Computed values

| formula | symmetry | theory | result |
|---|---|---|---|
| As$_{4}$GeOSeSi$_{3}$ | P1 | PBEsol0 | calculated min. direct gap 1.899 eV |
| Ba3TaTi2O9 | Cmmm | SevenNet-l3i5 (machine-learned potential) | lowest ω$_{opt}$(Γ) (< 0 if imaginary) -29.50 1/cm |